Simulation summary

At the HISS level, Al4GaPSb4 (No. 160) shows a computed E_g (direct) of 1.174 eV.

According to MACE-MPA-0 (machine-learned potential), BaSrAg2Ga6 (Amm2) has an atomic volume of 22.9 A^3/atom.

According to PBEsol, Rh2SnY (No. 139) has an atomic volume of 17.6 A^3/atom.

At the r2SCAN+D3(BJ) level, AsB2P (No. 122) (under uniaxial strain of -3% in the [110] direction) shows a wavenumber of the lowest-lying optical phonon at the Brillouin zone centre (negative if imaginary) of 224.4 cm-1.

At the LDA level, Cl6PoRb2 (No. 225) shows a bulk modulus B_0 of 24 GPa.

According to r²SCAN, AlFeMnW (No. 216) (+2% biaxial strain in (001), no Poisson relaxation) has an average nearest-neighbor distance of 2.553 Å, a shortest bond length from W to its first coordination sphere of 2.553 Å and a distance from W to its farthest first-shell neighbor of 2.553 Å.

At the PBEsol level, ilmenite-type O3SnZn (No. 148) shows an atomic volume of 11.4 A^3/atom.

According to PET-OMAD-S (machine-learned potential), Au3Ag2In (P-6m2) (remark: without LO-TO splitting) has a highest phonon wavenumber at q = 0 (without LO–TO splitting) of 158 cm-1.

At the r²SCAN level, GaN2Sc (No. 10) (biaxially strained by -2.4% in the (100) plane) shows an atomic volume of 10.1 A^3/atom.

At the PBEsol level, Cd3S2Se (No. 36) (remark: without LO-TO splitting) shows a highest phonon wavenumber at q = 0 (without LO–TO splitting) of 287 cm-1.

According to HSE06, AlBeInS4 (No. 82) has a formation energy of -1.00 eV atom⁻¹.

According to LDA, MoPt2Ag (P4/mmm) has an electronic density of states near the Fermi level (within about 0.2 eV) of 0.533 states/eV per atom and an average Fermi velocity of 5.334 10⁵ m/s.